First-principles data

crystal  space group  system  theory  remark  result
cubic Ra2SrPtO6  Fm-3m  Cs replacing Ra, 1 in 8  PBEsol  -  density of states within about 0.4 eV of the Fermi level 0.664 states/eV per atom
monoclinic BaHBr2  P2/m  neutral vacancy on the H sublattice, 32-atom cell  PBEsol  -  net spin moment of the cell 1 μB; largest spin moment on one atom 0.852 μB
tetragonal Mg2LaSi2  P4/mmm  neutral native Si interstitial, 40-atom cell  rev-vdW-DF2  -  density of states within about 0.4 eV of the Fermi level 0.351 states/eV per atom
hexagonal Zr6FeSb2  P-62m  Ti replacing Zr (13-fold site), 8.33% Ti  PBEsol  -  density of states within about 0.4 eV of the Fermi level 0.962 states/eV per atom
monoclinic HfZrSn2S8  C2/m  neutral Hf antisite on the Sn site, 24-atom cell  HSE06  -  calculated widest gap near the Fermi level 0.969 eV; calculated gap between filled and empty levels 0.969 eV
cubic SrNiSi  P213  -  SevenNet-0 (machine-learned potential)  -  formation energy -0.51 eV/atom
Mg6PtAg2  P-3m1  (10-10) surface, 12.2 Å film  HSE06  -  work function 3.74 eV
rhombohedral Au3TaSe3S  R3m  -  PBEsol  doubtful  static dielectric constant 9.0
CaPdPtGe2  I-4m2  Ni substituting for Pd, 1 in 5  SevenNet-0 (machine-learned potential)  -  substitution energy 0.27 eV
Pd5Zn  P-62m  (10-10) surface, 16.3 Å film  PET-MAD-S 1.6 (machine-learned potential)  -  surface energy 1.77 J/m2
tetragonal FePt2  I4/mmm  (0 0 1) facet, 11.3 Å film  PBEsol  -  net magnetic moment 1.26 μB/atom
Ta2Nb3VN6  P-6m2  -  HISS  -  density of states within about 0.4 eV of the Fermi level 0.156 states/eV per atom
tetragonal CaPd2GaGe  P4/nmm  neutral native Ga interstitial, 30-atom cell, from the pure elements  optB88-vdW  doubtful: it includes the strain energy of another functional's geometry  formation energy 2.09 eV
tetragonal Y2ZrPd9  P4/mmm  Pt replacing Pd (site 4 of 4), 1 in 18  r²SCAN  -  lattice constant a 4.062 Å; lattice constant c 12.19 Å; mean distance from the doped site to its 12 nearest neighbours 2.865 Å; change in volume per atom 0.088 %
Mg3Y4Co2  P2/m  -  optB88-vdW  -  density of states within about 0.4 eV of the Fermi level 0.929 states/eV per atom
monoclinic YCuW2O8  P2/c  -  M06-SX  -  calculated widest gap near the Fermi level 2.669 eV; calculated gap between filled and empty levels 2.669 eV
rhombohedral Ta5W2  R-3m  neutral Ta antisite on the W site, 28-atom cell, W-rich  PET-OMAD-S (machine-learned potential)  -  formation energy 0.33 eV
Zr4Cu3  I4/mmm  -  r²SCAN  -  density of states within about 0.2 eV of the Fermi level 0.615 states/eV per atom
Ir2In3  -  (0001)-cut slab, about 11 Å thick  HISS  -  calculated band gap 0.00 eV
delafossite CuAlO2  R-3m  (11-20) surface, 10.0 Å film  PBEsol+D3(BJ)  doubtful: it includes the strain energy of another functional's geometry  surface energy 1.97 J/m2
CoAu2Zn5  I4/mmm  (100) surface, 3.9 Å film  HSE06  doubtful: it includes the strain energy of another functional's geometry  surface energy 0.93 J/m2
orthorhombic CaSn2Bi2  Cmcm  -  PET-MAD-S 1.6 (machine-learned potential)  doubtful: it relaxed to a cell whose proportions differ from the given one's by over 8%  lowest optical phonon at the zone centre (negative if imaginary) -38.43 cm⁻¹
monoclinic K2HOCl  P21/m  (1 0 0) facet, 12.1 Å film  HISS  doubtful: it includes the strain energy of another functional's geometry  surface energy 0.21 J/m2
rhombohedral Fe5Co3  R-3m  -  SOGGA  -  density of states within about 0.4 eV of the Fermi level 0.647 states/eV per atom; spin polarisation near the Fermi level -38.97 %; largest spin moment on one atom 2.727 μB